Calculated properties

Formula, Space group, System, Functional, Remark, Result
Nb at the coincidence interface of Rh(111) with β-Si3N4(0001), -, "one solute atom per 1.56 nm², matched at 25:3 surface cells, rotated by 30°, Si3N4 strained by 2% and 2%", PBEsol, "the same calculation in r2SCAN missed its lab check; an idealized interface, with no sites tried inside the Si3N4; the fracture surfaces are metastable", "Rice-Wang strengthening energy per solute atom (positive = strengthening, negative = embrittling), solute remaining on the Rh surface 0.10 eV"
zinc-blende ZnS, F-43m, Si on S's site, DD-RSH-CAM, -, (4+/2+) transition level above the valence band 1.05 eV; (4+/2+) transition level below the conduction band 3.05 eV; (2+/+) double donor level above the valence band 1.34 eV; (2+/+) double donor level below the conduction band 2.75 eV; (+/0) donor level above the valence band 1.61 eV; (+/0) donor level below the conduction band 2.48 eV